monoclinic HfO2 (P21/c), interstitial Ir, net spin 1 μB at charge 0 and 0 μB at charge -1, in a metastable form at charge 0 by HSE06 + one-dimensional multiphonon theory (remark: one charge is never the lowest (negative U); such values missed their lab check badly, and real capture can be far faster) => σn (direct multiphonon, 300 K, q = 0) 1.8e-18 cm², σn (direct multiphonon, 150 K, q = 0) 3.7e-19 cm², σn (direct multiphonon, 450 K, q = 0) 7.5e-18 cm², direct multiphonon electron capture coefficient at 300 K for the defect in charge state 0 1.7e-11 cm³/s, apparent activation energy for thermally activated electron capture, from σn(T) near 300 K, capture at charge 0 0.08 eV
wurtzite gallium nitride (P6₃mc), Sb atom occupying a Ga lattice site (Sb_Ga), total spin moment of 1 μB in the +1 charge state and 0 μB in the 0 charge state by r2SCAN + one-dimensional multiphonon theory with HSE06 coupling (remark: one vibration describes it poorly; from an extrapolated curve; other routes probably dominate; such values missed their lab check badly, and real capture can be far faster) => hole capture cross section by direct multiphonon emission at 300 K for the defect in charge state 0 8.5e-21 cm²
4H-silicon carbide, B interstitial (Bᵢ), spin magnetic moments of 0 and 1 μB in charge states +3 and +2, respectively, metastable in charge state +3 by HISS + one-dimensional multiphonon theory with HSE06 coupling (remark: other routes probably dominate; the repulsion is overstated; such values missed their lab check badly, and real capture can be far faster) => hole capture cross section by direct multiphonon emission at 300 K for the defect in charge state +2 2.3e-23 cm²